DFT results

[DFT-r2SCAN] a-InGaZnO4 cooled at a rate of 3 × 10¹² K/s, O atom (bonded to 2 In and 1 Ga; 2.57 Å from the defect) at interstitial H (charge +1; as a hydroxyl; nearest metals Zn at 2.4 Å, In at 2.6 Å, In at 2.7 Å, Zn at 2.9 Å and Zn at 3.0 Å) (remark: not checked against measurements; a learned potential made the glass; without the cell's charged background, about 0.2 eV higher per unit of positive charge; with the core hole its sign may differ): initial-state O 1s core-level shift (CLS) from the mean O binding energy in the defect-free film = -0.05 eV, defect-induced initial-state shift in the O 1s binding energy of the same atom = 0.11 eV
[HSE06 on r²SCAN+rVV10 geometries] perovskite SrTiO3 with 3 Ba for Sr in 4 formula units, lowest arrangement found, stress-free, space group Pm (remark: not checked against measurements; a lower form of the perovskite cell exists): calculated bandgap = 3.73 eV
[optB88-vdW//r²SCAN+rVV10] amorphous Si3N4 with surface densities of 4.3 NH2 and 4.3 NH per nm², reaction [C2H2N3]* + HfCp(NMe2)3 → NMe2* + [C2H2N3]Hf(C5H5)(NMe2)2 (HfCp(NMe2)3 = (cyclopentadienyl)tris(dimethylamido)hafnium) at a full inhibitor layer of 1,2,4-triazole (bound by triazole + NH2* → C2H2N3* + NH3; 3.4 per nm²), less one molecule per cell,, cell footprint 1.16 nm² (remark: not checked against measurements; a lower path may exist; its edge-sharing tetrahedra may be unusually reactive; one patch of a glass that a learned potential made; the slab has a lower form): ΔE_TS (vs. separated reactants) = 0.84 eV, transition-state energy relative to the adsorbed state = 2.27 eV
[LC-ωPBE-D3(BJ)/SMD//B3LYP-D4] the aqueous cleavage of the Hf-N bond of Hf(OH)3-NH2 (a cluster model of the oxidised surface of a nitride of Hf) by HF, 3 further explicit waters, etchant at 1 mol/L, a path on which the metal first binds the new group (remark: this method missed its lab check; the metal has fewer neighbors than in many solids, so may react far more easily than its film; the metal may hold too few waters; ωB97M-V's barriers on metals are below measured ones): ΔG‡ at 25 °C (maximum rise in G from the reactants or any prior minimum) = 60.8 kJ/mol, log10 of the per-bond transition state theory rate in s⁻¹ at 25 °C in 1 M etchant = 2.1
[scalar-relativistic MP2] neutral Al atom interacting with a neutral Co atom in vacuum, lowest potential curve found, separated-atom asymptote set to zero (remark: not checked against measurements; far from CCSD(T), as second order isn't enough): V(r = 1.2 Å) = 16.08 eV, V(r = 1.3 Å) = 8.650 eV, V(r = 1.4 Å) = 3.846 eV, V(r = 1.5 Å) = 0.606 eV, V(r = 1.6 Å) = -1.613 eV
[r²SCAN+rVV10] SiH3Cl adsorbed on the clean α-Al2O3(0001) surface, molecular adsorption, coverage 0.73 nm⁻² (remark: not checked against measurements; partly dissociated, with a bond stretched by over 18%; at best metastable, as a reacted form is lower in r2SCAN+rVV10; a bond of the surface opens): E_slab+ads − E_slab − E_ads,free = -1.66 eV
[LAK + Boltzmann transport with a constant relaxation time] RuB2 (Pmmn), r2SCAN structure, axes a < c < b (remark: the same calculation in r2SCAN missed its lab check on Hall coefficients for a constant mean free path; a component's sign depends on the scattering that is assumed): ordinary low-field Hall coefficient R_H for B ∥ a at 295 K (negative for electrons) = 0.296 ×10⁻¹⁰ m³/C, weak-field ordinary Hall coefficient at 295 K with the magnetic field along the b axis = 2.76 ×10⁻¹⁰ m³/C, low-field ordinary Hall coefficient R_H at 295 K for B ∥ c = 6.43 ×10⁻¹⁰ m³/C, direction-averaged ordinary low-field Hall coefficient R_H at 295 K (negative for electrons) = 3.16 ×10⁻¹⁰ m³/C
[DFT-r2SCAN] substitutional Bi at the Σ5(310)[001] symmetric tilt grain boundary in fcc Cu, one Bi atom per 0.20 nm² of GB area, tension normal to the GB at 0 K, lateral lattice parameters fixed, 40-site bicrystal, minimum width 3.6 Å, GB spacing 12 Å, strain relative to the length of the clean bicrystal (remark: not fully relaxed): radius of the largest empty sphere between nuclei at 21% strain = 2.5 Å, largest lateral slip between neighbouring atoms (at 21% strain) = 0.5 Å
[rev-vdW-DF2] CH3NC(CH3)NCH2 on a ScSi(010) surface terminated by both Sc and Si atoms (indexed with c < a < b) (remark: the program warned about an electronic state): shortest C–Sc bond length between adsorbate and surface = 2.43 Å, shortest N–Sc bond length between adsorbate and surface = 2.12 Å, max. C-N bond length (adsorbate) = 1.46 Å, intra-adsorbate C–C bond length = 1.51 Å
[r²SCAN+rVV10] free-standing fluorite-type CeO2 (Fm-3m) nanosheet with (111) faces and 5 cation layers, no adsorbates (remark: this method missed its lab check): Δd_1,2/d_bulk (cation layers counted from the surface, average of both surfaces) = -0.7 %, Δd_2,3/d_bulk (cation layers counted from the surface, average of both surfaces) = 0.1 %
[DFT-HSE06] O vacancy near the (1-100)-oriented 4H-SiC/SiO2 interface, interface 2, depth 4.6 Å into a-SiO2, 2 silicon neighbors (remark: one site in one model; this method missed its lab check): position of the +1/0 charge transition level relative to the valence-band maximum of 4H-SiC = 2.12 eV, +1/0 transition level below the CBM of 4H-SiC = 1.01 eV, thermodynamic transition level ε(+1/0) relative to the valence band maximum of amorphous SiO2 = 4.49 eV, CTL (+1/0) depth below the a-SiO2 CBM = 2.98 eV
[r²SCAN+rVV10//rev-vdW-DF2] HCOOH* → HCO* + OH* on Mo(110) precovered with 7.1 F atoms/nm², 1.12 nm² of surface per periodic cell (remark: not checked against measurements; the layer rearranges into a higher form than its reference, and a lower one may exist): reaction energy at infinite separation of the adsorbed species = -1.19 eV